crystal & symmetry & system & method & result \\
\hline
ThCdK$_2$S$_4$ & P2/m, no. 10 & - & DFT-r2SCAN & effective mass of electrons 0.74 m_0 \\
AuTi$_4$SiN$_2$ & P$\bar{6}$m2, no. 187 & - & DFT-HSE06 & C$_{33}$ 360.5 GPa; C$_{44}$ 108.9 GPa; VRH Poisson's ratio 0.289; polycrystalline P-wave velocity 6.743 km/s; transverse sound velocity v$_t$ of the polycrystalline aggregate 3.675 km/s; elastic Debye temperature θ$_D$ 523.9 K \\
AgNaO$_2$ & C2/m, no. 12 & - & MACE-MPA-0 (machine-learned potential) & volume 13.7 Å3/atom \\
Sn2NiF6 & P-3 & - & rVV10 & lowest Γ-point phonon frequency excluding acoustic modes (imaginary reported as negative) -52.57 cm^-1 \\
Zn$_2$Sr & P4/nmm, no. 129 & - & DFT (LDA) & DOS within ~0.2 eV of E$_F$ 0.719 states/eV per atom \\
Ag2HgGeS4 & I-42m & -3% biaxial strain in the (001) plane, other dimensions held & DFT-r2SCAN & E(ε) − E(0) 17.99 meV atom⁻¹; average in-plane stress (σ$_{xx}$ + σ$_{yy}$)/2 (tensile > 0) -4.448 GPa \\
Al$_5$CoLa & P4/mmm, no. 123 & at a pressure of 4.5 GPa & AM05 & DOS within ~0.2 eV of E$_F$ 0.267 states/eV per atom \\
Bi$_2$Te$_2$O$_7$ & C2/m, no. 12 & - & DFT-PBEsol & modulus of rigidity (Hill average) 22.94 GPa; VRH Young's modulus 56.45 GPa; VRH Poisson's ratio 0.230; polycrystalline P-wave velocity 2.996 km/s; transverse sound velocity v$_t$ of the polycrystalline aggregate 1.773 km/s \\